Simulation summary

Q: What does HSE06 give for Ge substituting for Si (next to 6 Co, 1 Fe and 6 Si) in FeCo3Si4 in R3 (1 in 16) (remark: doubtful)?
A: The ΔE_sub is 1.0 eV.

Q: What does PBEsol give for the (11-20) facet of VS (vanadium monosulfide) in P-6m2 (10.9 Å thick film)?
A: The average DOS within approximately ±0.2 eV of the Fermi level is 0.726 states/eV per atom, the spin polarization ratio near the Fermi energy is 14.12 % and the highest spin magnetic moment among all atomic sites is 1.391 μB.

Task: estimate the r2SCAN result for neutral Ti on the W site in titanium tungsten boride TiWB2 in Pmc2_1 (32-atom supercell).
Answer: average outward displacement of the defect's nearest neighbors 0.001 Å and greatest distance moved by any host atom 0.032 Å

Task: estimate the r2SCAN result for the (10-10) surface of V3Mo2Cr4 in P-3m1 (14.4 Å film).
Answer: γ_surf 3.5 J/m^2

Task: estimate the PBEsol result for the (100) surface of VCr7 in I4/mmm (4.0 Å film).
Answer: γ_surf 3.4 J/m^2

Q: What does LDA give for Zr substituting for W (site 2 of 2) in monoclinic WO3 in P21/c (1 in 8) (remark: doubtful: the moment doesn't fit the electron count, so bands are partly filled on this k-mesh)?
A: The total magnetization of the cell is 1.333 μB and the highest spin magnetic moment among all atomic sites is 0.159 μB.

Q: What does optB88-vdW give for Y2IrPd3Ga4 in P-4m2?
A: The average DOS within approximately ±0.4 eV of the Fermi level is 0.550 states/eV per atom.

Q: What does rev-vdW-DF2 give for the (010) surface of In2Al3PAs4 in Cm (8.2 Å film) (remark: doubtful: it includes the strain energy of another functional's geometry)?
A: The γ_surf is 0.8 J/m^2.